Computed values

Calculations on CH3C(CH2)CH3(a) → CH3C(CH)CH3(a) + H(a) on the Cu(111) facet with non-spin-polarized r2SCAN+rVV10//rev-vdW-DF2 in VASP (remark: the same calculation in rev-vdW-DF2 missed its lab check; these minima needn't be the lowest) yield a forward barrier from the local minimum just before the transition state of 1.385 eV and a reverse barrier from the local minimum just after the transition state of 0.809 eV.

With PBEsol on r2SCAN geometries, we obtain for slip by 1/2[1-10] on (111) in NiSi2 (space group Fm-3m) (between atomic planes 1.56 Å apart, under 3% tensile strain along the plane's normal, counting the work against that constant stress) (remark: not checked against measurements; the true top may lie between two points) a unstable stacking fault energy (also relaxed sideways) of 534 mJ/m².

With HSE06-D3(BJ)//r2SCAN+rVV10, we obtain for the reaction Cl* + H* → HCl(g) (recombinative desorption) with one atom from each of two neighbouring top atoms that aren't dimerised (SiH-Cl and SiH-H) on otherwise H-covered Si(001)-2×1, strained by +1.5% in its plane (2.44 nm² cell) (remark: not checked against measurements) a reaction energy (to the separated products) of 0.96 eV, a reaction energy (to the adsorbed products, before desorption) of 0.78 eV and a desorption energy of the gaseous product of 0.18 eV.

Calculations on the reaction O-[C6H11]* + Hf(NMe2)4 → O-Hf(NMe2)3* + [C6H11]NMe2 (Hf(NMe2)4 = tetrakis(dimethylamido)hafnium) at a full inhibitor layer of 3-hexyne (bound by hexyne + H* → C6H11*; 2.8 per nm²), less one molecule per cell, on Cu2O(100) with 5.6 bridging OH per nm² (a model of copper's native oxide) (1.43 nm² cell) with rev-vdW-DF2//r2SCAN+rVV10 (remark: not checked against measurements) yield a reaction energy (from the separated reactants to the adsorbed products) of 0.85 eV.

With harmonic transition-state theory on rev-vdW-DF2, we obtain for the reaction Ti(CH3CH(CH3)O)(CH3C(CH3)O)* → Ti(CH3CH(CH3)O)* + CH3C(CH3)O* on Al-terminated Al3Ti(110) (remark: this method missed its lab check on barriers; the program warned about an electronic state; the saddle has no imaginary mode on a rigid slab) a log10 of the forward rate constant in s⁻¹ (200 °C) of -1.7, a log10 of the forward rate constant in s⁻¹ (300 °C) of 0.9 and a log10 of the forward rate constant in s⁻¹ (400 °C) of 2.6.

Calculations on a surface Ru atom (bonded to 9 Ru, and to Cl and Si of the adsorbate; level with the adsorbate-free surface's top heavy atom) beside reacted SiHCl3 (split into Cl2Si (on Ru), H (on Ru) and Cl (on Ru)) on bare (0001)-oriented ruthenium surface (coverage 0.99 × 10¹⁴ cm⁻²) with PBEsol ΔSCF on r2SCAN+rVV10 geometries (remark: its lab check passed, but had no case like this; other products may be lower) yield a core-level Ru 3d5/2 binding energy (from the Fermi level, calibrated to one measured line) of 279.80 eV and a core-level Ru 3d5/2 binding-energy shift (relative to the substrate's own line) of -0.19 eV.

Calculations on an O atom (bonded to 4 Zn; to 3 Zn without the defect; 2.50 Å from the defect) at interstitial H (charge -1; as H on metal; nearest metals Zn at 1.7 Å, In at 1.9 Å, Zn at 2.5 Å, In at 2.9 Å and Zn at 3.2 Å) in amorphous indium gallium zinc oxide with an atomic ratio of In:Ga:Zn = 1:1:4 with r2SCAN (remark: such values missed their lab check; a learned potential made the glass; usually not the lowest form at this charge) yield a quadrupole coupling C_Q of ¹⁷O of 3.88 MHz and a field-gradient asymmetry η of 0.78.

With scalar-relativistic r2SCAN, we obtain for a pair of neutral Cl and Rh atoms in vacuum (lowest electronic state found, interaction energy divided by the bare nuclear Coulomb repulsion) (remark: not checked against measurements) a screening function (1.2 Å apart) of 0.00422, a screening function (1.3 Å apart) of 0.00274, a screening function (1.4 Å apart) of 0.00169, a screening function (1.5 Å apart) of 0.000939, a screening function (1.6 Å apart) of 0.000397 and a screening function (1.8 Å apart) of -0.000256.

With HSE06-D3(BJ)//r2SCAN+rVV10, we obtain for the etch reaction CoCl2(s) + HBr(g) → CoClBr(g) + HCl(g) of bulk CoCl2 (space group R-3m) (remark: only r2SCAN+rVV10 has a lab check's verdict) an overall reaction energy per atom removed of 2.21 eV.

Calculations on the etch step (*O)SiF3 + H2S(g) → *OH + SiF3(SH)(g) (H2S breaking the last Si-O back bond; once the site has reacted with 1 HF) on α-quartz SiO2(0001) with 9.7 geminal silanols per nm² (1.44 nm² cell) with r2SCAN+rVV10 yield a zero-point correction to the activation barrier (from the adsorbed state) of -0.06 eV, a zero-point correction to the transition-state energy (relative to the separated reactants) of 0.01 eV, a zero-point correction to the adsorption energy before reaction of 0.06 eV and a zero-point correction to the reaction energy (from the separated reactants to the separated products) of 0.09 eV.

Calculations on gallium-site chromium (Cr_Ga) in wurtzite gallium nitride (space group #186) (total magnetic moment 2 μB for q = +1 and 3 μB for q = 0) with HSE06 + one-dimensional multiphonon theory (remark: from an extrapolated curve; other routes probably dominate; such values missed their lab check badly, and real capture can be far faster) yield a direct multiphonon capture cross-section at 300 K (electron capture at charge +1) of 5.1e-17 cm², a direct multiphonon capture cross-section at 150 K (electron capture at charge +1) of 8.7e-17 cm², a direct multiphonon capture cross-section at 450 K (electron capture at charge +1) of 4.1e-17 cm², a direct multiphonon capture coefficient at 300 K (electron capture at charge +1) of 1.3e-09 cm³/s and an activation energy of the capture cross-section near 300 K (electron capture at charge +1) of -0.02 eV.

Calculations on oxygen vacancy, amorphous InGaZnO4, 3 K/ps cooling (168-atom supercell, sample 1, E_F at the CBM, referenced to ½O2) with r2SCAN (remark: a learned potential made the glass; not checked against measurements) yield a lowest formation energy plus long-range migration barrier (charge +2) of 3.46 eV.

With r2SCAN, we obtain for the carbon–aluminum complex (C_Si–Al_Si) in β-silicon nitride (space group #176) (charge 0, C1 symmetry, local vibrational mode: the 2nd highest of 3) a harmonic wavenumber of 1227 cm-1, a harmonic wavenumber (¹³C in place of ¹²C at the defect's C) of 1200 cm-1 and a harmonic wavenumber (¹⁵N in place of ¹⁴N at an N 1.39 Å from the defect's C) of 1221 cm-1.

Calculations on an O vacancy (charge +1; the missing O was bonded to 3 In and 1 Zn; nearest metals Zn at 1.9 Å, In at 2.0 Å, In at 2.4 Å, In at 2.7 Å and Zn at 3.5 Å) in amorphous indium gallium zinc oxide with an atomic ratio of In:Ga:Zn = 2:1:1 with HSE06 (remark: not checked against measurements; a learned potential made the glass) yield an energy relative to the mean of the two neighbouring charge states (positive if this form is never stable) of 1.13 eV.

Calculations on layered hexagonal (held flat) GaN with Er on 8.33% of the cation sites (stress-free, one quasi-random Ga44Er4N48 cell) with HSE06 on r2SCAN+rVV10 geometries (remark: not checked against measurements; 4f levels left out) yield a highest filled level relative to the wurtzite phase's (aligned at the anions) of 0.62 eV and a lowest empty level relative to the wurtzite phase's (aligned at the anions) of -0.04 eV.

With LDA + Kubo-Greenwood on PBEsol geometries, we obtain for vacancies created by randomly removing Si atoms in NiSi (nickel monosilicide) (space group #62) (3.1 defects per 100 lattice sites, i.e. 6% of the Si sublattice, static lattice, directionally averaged) (remark: not checked against measurements; a cell changed shape, which a film might not allow) a residual resistivity of 35.7 μΩ cm and a residual resistivity per defect concentration of 11 μΩ cm per % of sites.

With DD-r2SCAN, we obtain for an oxygen monovacancy (V_O) in β-gallium(III) oxide (space group #12) (O site type: 3 × Ga at mean 1.91 Å, spin polarization 1 μB at q = +1 and 0 μB at q = 0, metastable minimum used for q = 0) (remark: one charge is never the lowest (negative U); the host also self-traps holes; such barriers missed their lab check, and real ones can be far lower) a Marcus capture barrier (hole capture at charge 0) of 0.94 eV.

Calculations on the reaction Si-C + NH3 → Si-NH2 + H-C of one molecule with one Si-C bond in amorphous SiOC (9 at.% C, no H, modeled as Si42C10O64) (at a representative 1.89 Å Si–C bond, with the attacked Si coordinated by 3 O and 1 C, and the leaving C by 4 Si at 107°, 114° and 117° to that bond) with r2SCAN on r2SCAN+rVV10 geometries (remark: the same calculation in r2SCAN+rVV10 missed its lab check on reaction energies; the glass is a bond-switching model) yield a reaction energy (from the free gas and the empty glass, negative if favourable) of 1.93 eV.

Calculations on polar orthorhombic (Pca21) ZrO2 with Y on 6.25% of the cation sites and compensating vacancies on 1.56% of the O sites (clamped to the polar phase's (111) plane at -3% biaxial strain, in its own lowest orientation, one quasi-random Zr30Y2O63 cell) with HSE06 on r2SCAN+rVV10 geometries (remark: not checked against measurements) yield an energy relative to the polar Pca21 film of -1.2 meV per formula unit.

With r2SCAN+rVV10, we obtain for a free-standing (101) film of 6 cation layers cut from rutile (P42/mnm) GeO2 (bare) (remark: not checked against measurements) a mean bond length of O bound to 2 cations (at the surface) of 1.83 Å and a mean Bader charge of O bound to 2 cations (at the surface) of -1.22 e.

Calculations on the gas-phase reaction CFCOH → CFCO + H with CCSD(T)//PBE0-D3(BJ) yield a reaction enthalpy at 298 K of 275.4 kJ/mol.

With RPBE//rev-vdW-DF2, we obtain for HN(CH3)2/t-MoSi2(112) (Si-terminated) (remark: the same calculation in rev-vdW-DF2 missed its lab check on binding energies) a harmonic free energy of adsorption at 10 Pa (200 °C) of 0.63 eV, a harmonic free energy of adsorption at 10 Pa (300 °C) of 0.88 eV and a harmonic free energy of adsorption at 10 Pa (400 °C) of 1.13 eV.

Calculations on the reaction TaH3(Cp)* → TaH2(Cp)* + H* on N-terminated ε-TaN(10-11) with rev-vdW-DF2 (remark: this method puts whole depositions too far uphill) yield a reaction energy (each species adsorbed separately) of -0.50 eV.

With ωB97M-V//ωB97X-D3(BJ), we obtain for the gas-phase dissociation HNsBu2⁺ → CH3CH2CH(CH3)NH + CH3CHCH2CH3⁺ (parent molecule: di-sec-butylamine) (remark: not checked against measurements) a dissociation energy at 0 K of 2.90 eV.